First-principles data

amorphous Si3N4 with surface densities of 4.3 NH2 and 4.3 NH per nm², reaction N-H* + ZrCl4 → N-ZrCl3* + HCl, supercell area of 1.16 nm²; r2SCAN+rVV10 (remark: its edge-sharing tetrahedra may be unusually reactive; one patch of a glass that a learned potential made; the slab has a lower form); bond distance of the new Zr-N bond in the final state 2.06 Å
non-crystalline Ga-Zn oxide of metal composition Ga:Zn = 5:1, O atom (bonded to 2 Ga and 1 Zn at 1.79 to 2.05 Å), pristine structure from quench run 2; HSE06 on r2SCAN geometries (remark: such values missed their lab check; a learned potential made the glass); ¹⁷O QCC (C_Q) 5.45 MHz
Ni(Me-amd) adsorbed on Al/Ni-terminated NiAl(110) precovered with 4.9 CN per nm², 1.64 nm² cell, Me-amd: N,N'-dimethylacetamidinate; optB88-vdW//rev-vdW-DF2 (remark: the same calculation in rev-vdW-DF2 missed its lab check on clean surfaces; the clean surface's cell may differ in width; it binds differently on the clean surface); adsorption energy relative to that on the clean surface (positive = destabilized) -0.68 eV
TaSi2 (space group P6222), Ag solute, element-rich limits at μ_i = μ_i(pure element) or where a vacancy formation energy reaches zero, other compounds neglected; PBEsol on r2SCAN geometries (remark: not checked against measurements); equilibrium E_a for interstitial diffusion from the ground-state site, Ta-rich 5.13 eV; equilibrium E_a for interstitial diffusion from the ground-state site, Si-rich 4.28 eV
nonpolar o-phase (Pbcn) HfO2 (001) film with 6 layers of metal ions and vacuum on both sides, H2O adsorbed on both surfaces at 1 per 28 Å² each, indexed to lattice parameters 4.9, 5.7 and 5.2 Å; r2SCAN+rVV10 (remark: not checked against measurements); diagonal component of the surface stress tensor along the 4.90 Å cell edge (tension positive) 0.66 N/m; surface stress component perpendicular to the 4.90 Å axis (positive in tension) -0.43 N/m; absolute in-plane shear surface stress parallel to the 4.90 Å cell edge 0.01 N/m
gaseous CrF5, name: chromium pentafluoride; ωB97M-V//ωB97X-D3(BJ); anion energy change on optimisation from the neutral molecule's geometry -0.47 eV
adsorbate-free Cu(111) surface, ordered monolayer of the thiol C11H24OS (R-SH → RS* + ½ H2, R = 11-hydroxyundecyl), areal density 4.55 nm⁻², 1-molecule supercell; r2SCAN+rVV10 on rev-vdW-DF2 geometries (remark: not checked against measurements); work function of the bare surface 4.96 eV
gaseous tBuCl, name: tert-butyl chloride; CCSD(T)//ωB97X-D3(BJ); vertical ionization energy 10.74 eV
SiClI3_ads → SiI3_ads + Cl_ads on silicon-terminated tetragonal WSi2(112); RPBE//rev-vdW-DF2 (remark: not checked against measurements; an adsorbate has partly split); ΔE_rxn (species adsorbed separately) -1.42 eV
bare TiSi2 (C54) (001), reaction Hf(OtBu)4 → C16H35HfO4* + H* (by C-H scission; Hf(OtBu)4 = tetrakis(tert-butoxo)hafnium), supercell area 1.57 nm², p_gas = 10 Pa; transition-state theory on rev-vdW-DF2//r2SCAN+rVV10 (remark: this method missed its lab check on sticking probabilities; the slab has a lower form; with estimated vibrations); Arrhenius activation energy of the reaction from the adsorbed state at 250 °C 0.68 eV; common logarithm of the forward reaction rate coefficient (per second, from the adsorbed state) at 250 °C 5.6; log10(k_rev/s⁻¹) at 250 °C 10.1; log10 of the reactive sticking coefficient at 250 °C 0.0
W (space group Im-3m), substitutional Sb (W site) at the 1/2⟨111⟩ dislocation of edge character, Burgers vector b = 1/2⟨111⟩, ξ = ⟨112⟩, glide on (110), linear defect density of 1 per 7.7 Å; PBEsol; nearest-neighbor distance of Sb at the dislocation core 2.74 Å; Löwdin charge on Sb at the dislocation core 0.04 e; distance from the dislocation core center to the most stable site 1.8 Å; percentage excess in Voronoi volume at its preferred site in the pristine core 16.7 %
polar orthorhombic (Pca21) Hf0.5Zr0.5O2, (111) film at +2% biaxial strain, one quasi-random Hf16Zr16O64 cell, uniform polarization reversal with the polar and spacer layers swapping roles; PBEsol (remark: not checked against measurements); c-axis spontaneous polarization, half the polarization change on switching 49.2 μC/cm2